First-principles data

Crystal, Case, Theory, Remark, Result
Zn2SnO4 (P4122) with 12.5% of the Sn sites occupied by Si (1.5×10²¹ cm⁻³), "periodic array of neutral dopants, at the undoped r2SCAN lattice, no spin-orbit coupling", HSE06 on r²SCAN geometries, not checked against measurements, Ev(doped) − Ev(undoped) for the lowest sublevel of the split edge 0.016 eV; spectral weight of the lowest sublevel of the split valence band edge 76 %; energy shift upon doping of the second-lowest component of the split valence band maximum 0.176 eV; share of the valence-band-edge spectral weight in the second-lowest split level 18 %
"Ge-doped BP (F-43m, 6.25% of P sites substituted, 2.7×10²¹ cm⁻³)", "periodic array of neutral dopants, at the undoped r2SCAN lattice, no spin-orbit coupling", LAK on r²SCAN geometries, not checked against measurements, Ev(doped) − Ev(undoped) for the lowest sublevel of the split edge -1.292 eV; spectral weight of the lowest sublevel of the split valence band edge 9 %; energy shift upon doping of the second-lowest component of the split valence band maximum 0.333 eV; share of the valence-band-edge spectral weight in the second-lowest split level 89 %
γ-InSe (R3m) doped with N on 6.25% of the Se sites (1.1×10²¹ cm⁻³), "bulk layered crystal, periodic array of neutral dopants, site beside 3 In (in its layer's upper half, along z), at the undoped r2SCAN+rVV10 lattice, site symmetry 3m, no spin-orbit coupling", TASK on r²SCAN+rVV10 geometries, "not checked against measurements; another form is close in energy, and other methods may prefer it; its carriers are neither clearly free nor bound; the valence band edge is ill-defined", "doping-induced energy shift of the lowest VBM sublevel, minority spin -0.688 eV; spectral weight of the lowest VBM-derived level (minority spin) 28 %; ΔE_VBM (doped − undoped, 2nd-lowest sublevel, minority spin) 0.373 eV; minority-spin spectral weight of the second-lowest level of the split valence band edge 64 %"
"tungsten-doped cubic SrTiO3 (space group Pm-3m), 3.7% Ti-site substitution, 6.2×10²⁰ cm⁻³", "periodic array of neutral dopants, at the undoped r2SCAN lattice, no spin-orbit coupling", TASK on r²SCAN geometries, not checked against measurements, Ev(doped) − Ev(undoped) for the lowest sublevel of the split edge -0.208 eV; spectral weight of the lowest sublevel of the split valence band edge 17 %; energy shift upon doping of the second-lowest component of the split valence band maximum -0.049 eV; share of the valence-band-edge spectral weight in the second-lowest split level 82 %
monoclinic β-Ga2O3 (C2/m) with 5.56% of the O atoms replaced by I (3.2×10²¹ cm⁻³), "periodic array of neutral dopants, site beside 3 Ga (1 of them tetrahedral), at the undoped r2SCAN lattice, no spin-orbit coupling", LAK on r²SCAN geometries, not checked against measurements; the valence band edge is ill-defined, Ev(doped) − Ev(undoped) for the lowest sublevel of the split edge -0.270 eV; spectral weight of the lowest sublevel of the split valence band edge 48 %; energy shift upon doping of the second-lowest component of the split valence band maximum 1.019 eV; share of the valence-band-edge spectral weight in the second-lowest split level 27 %
F-43m GaAs containing 3.4×10²⁰ cm⁻³ of Hg_Ga defects (1.56% of Ga sites), "periodic array of neutral dopants, at the undoped r2SCAN lattice, no spin-orbit coupling", r²SCAN, not checked against measurements, Ev(doped) − Ev(undoped) for the lowest sublevel of the split edge -0.355 eV; spectral weight of the lowest sublevel of the split valence band edge 14 %; energy shift upon doping of the second-lowest component of the split valence band maximum 0.104 eV; share of the valence-band-edge spectral weight in the second-lowest split level 85 %
"MgZnO2:Ce (Pmc2₁, No. 26) with Ce substituting for 3.12% of the Mg (6.6×10²⁰ cm⁻³)", "ordered alloy, periodic array of neutral dopants, at the undoped r2SCAN lattice, no spin-orbit coupling", r²SCAN, not checked against measurements, "doping-induced valence-band-edge shift ΔEv for the lowest split component (majority spin) -0.041 eV; spectral weight carried by the lowest level split from the top of the valence band, for majority spin 29 %; change in energy with doping of the next-to-lowest level split from the top of the valence band, for majority spin 0.005 eV; majority-spin spectral weight of the second-lowest level of the split valence band edge 61 %"
"Si-doped GaP (F-43m, 6.25% of P sites substituted, 1.5×10²¹ cm⁻³)", "periodic array of neutral dopants, at the undoped r2SCAN lattice, no spin-orbit coupling", HSE06 on r²SCAN geometries, not checked against measurements, Ev(doped) − Ev(undoped) for the lowest sublevel of the split edge -0.807 eV; spectral weight of the lowest sublevel of the split valence band edge 10 %; energy shift upon doping of the second-lowest component of the split valence band maximum 0.283 eV; share of the valence-band-edge spectral weight in the second-lowest split level 89 %